{"formula": "AlGaSbAs", "sg": "Cm", "xc": "PBEsol", "remark": "without LO-TO splitting", "highest Γ-point phonon frequency [1/cm]": 351}
{"formula": "In2GaSb3", "sg": "Cc", "xc": "PBE", "remark": "without LO-TO splitting", "highest Γ-point phonon frequency [1/cm]": 197}